Q: What does HISS give for a neutral gallium-on-aluminum antisite (next to 1 N) in Ga₃Al₃NAs₅ (Pm) (24-atom cell)?
A: The density of electronic states g(E) within roughly 0.4 eV on either side of the Fermi level is 0.003 states/eV per atom.

Q: What does DFT-HSE06 give for neutral interstitial calcium in Sr₂CaAu₄Ga₃ (P4̄m2) (30-atom cell)?
A: The density of electronic states g(E) within roughly 0.4 eV on either side of the Fermi level is 0.391 states/eV per atom.

Q: What does DFT-PBEsol give for bismuth at the silicon position in BaCaCu₂Si₂ (P3̄m1) (1 in 8) (remark: doubtful)?
A: The density of electronic states g(E) within roughly 0.4 eV on either side of the Fermi level is 0.578 states/eV per atom.

Q: What does DFT-r2SCAN give for aluminum at the germanium position (site 1 of 6) in SnGe₆Si (R3m) (1 in 24)?
A: The density of electronic states g(E) within roughly 0.4 eV on either side of the Fermi level is 0.118 states/eV per atom.

Q: What does MS0 give for hafnium at the indium position in phi-AgIn₂ (I4/mcm) (1 in 16)?
A: The density of electronic states g(E) within roughly 0.4 eV on either side of the Fermi level is 0.409 states/eV per atom.

Task: estimate the DFT-r2SCAN result for a neutral Cr vacancy in BaCuCrAs2 (I-4m2) (25-atom cell).
Answer: density of electronic states g(E) within roughly 0.4 eV on either side of the Fermi level 0.404 states/eV per atom, spin polarization around the Fermi energy 79.05 %, net spin magnetisation per cell 9 μB and max. atomic spin moment ms 2.893 μB

Task: estimate the rVV10 result for P substituting for S (site 1 of 4) in TiMo3S4Se4 (P3m1) (1 in 16).
Answer: density of electronic states g(E) within roughly 0.4 eV on either side of the Fermi level 0.233 states/eV per atom

Task: estimate the r2SCAN+SOC result for Pt6PdSn (P4/mmm).
Answer: density of electronic states g(E) within roughly 0.4 eV on either side of the Fermi level 0.923 states/eV per atom

Q: What does DFT-PBEsol give for a neutral nickel-on-copper antisite in Sc₂HfNiCu₂Al₃ (Cm) (27-atom cell)?
A: The density of electronic states g(E) within roughly 0.4 eV on either side of the Fermi level is 0.560 states/eV per atom.

Task: estimate the MS-B86bl result for a neutral Si vacancy (next to 8 Mo, 1 Ta and 1 V) in TaVMo8Si6 (C2) (32-atom cell).
Answer: density of electronic states g(E) within roughly 0.4 eV on either side of the Fermi level 0.636 states/eV per atom

Task: estimate the DFT-HSE06 result for sulfur at the tellurium position in Ti₅Te₄ (I4/m) (1 in 12).
Answer: density of electronic states g(E) within roughly 0.4 eV on either side of the Fermi level 0.596 states/eV per atom

Q: What does DFT-PBEsol give for Mg₄IrRhSn₂ (P6̄m2)?
A: The density of electronic states g(E) within roughly 0.4 eV on either side of the Fermi level is 0.390 states/eV per atom.

Task: estimate the r2SCAN+rVV10 result for CuAl₇ (P4/mmm).
Answer: density of electronic states g(E) within roughly 0.4 eV on either side of the Fermi level 0.343 states/eV per atom

Task: estimate the HSE03 result for Sc substituting for Ti (site 2 of 2) in Zr2Ti3C5 (Immm) (1 in 15).
Answer: density of electronic states g(E) within roughly 0.4 eV on either side of the Fermi level 0.128 states/eV per atom

Task: estimate the DFT (LDA) result for rhodium at the cobalt position in Zr₄CoP (P4/mcc) (1 in 4).
Answer: density of electronic states g(E) within roughly 0.4 eV on either side of the Fermi level 0.993 states/eV per atom

Task: estimate the DFT-r2SCAN result for nickel at the iridium position in CuAu-type NbIr (1 in 16).
Answer: density of electronic states g(E) within roughly 0.4 eV on either side of the Fermi level 0.795 states/eV per atom

Q: What does DFT-r2SCAN give for yttrium at the lanthanum position in LaPd₂Sb₂ (Cmme) (1 in 6)?
A: The density of electronic states g(E) within roughly 0.4 eV on either side of the Fermi level is 0.382 states/eV per atom.

Q: What does DFT-PBEsol give for In₈SiGe₃O₄ (C2) (remark: doubtful: the average over energy may be far from the value at the Fermi level itself, and can even change the other way)?
A: The density of electronic states g(E) within roughly 0.4 eV on either side of the Fermi level is 0.146 states/eV per atom.

Q: What does DFT (LDA) give for a neutral Hf vacancy in ScHfN2 (R-3m) (28-atom cell)?
A: The density of electronic states g(E) within roughly 0.4 eV on either side of the Fermi level is 0.160 states/eV per atom.

Q: What does HSE12 give for a neutral vacant platinum site in W₃Ru₃Pt₂ (Pmmm) (32-atom cell)?
A: The density of electronic states g(E) within roughly 0.4 eV on either side of the Fermi level is 0.429 states/eV per atom.

Task: estimate the DFT (LDA) result for Zr₅TaAsN₅ (P1) (middle pair).
Answer: density of electronic states g(E) within roughly 0.4 eV on either side of the Fermi level 0.341 states/eV per atom

Task: estimate the DFT-HSE06 result for neutral interstitial palladium in Pd₁₃Tl₉ (P3̄m1) (44-atom cell).
Answer: density of electronic states g(E) within roughly 0.4 eV on either side of the Fermi level 0.288 states/eV per atom

Task: estimate the DFT-PBEsol result for a neutral tungsten-on-silicon antisite (site 4 of 5) in W₄MoGe₅Si₅ (Cm) (30-atom cell).
Answer: density of electronic states g(E) within roughly 0.4 eV on either side of the Fermi level 0.304 states/eV per atom

Q: What does vdW-DF3-opt1 give for a neutral hydrogen interstitial in Ba₆RhSb₂ (P31m) (27-atom cell)?
A: The density of electronic states g(E) within roughly 0.4 eV on either side of the Fermi level is 0.805 states/eV per atom.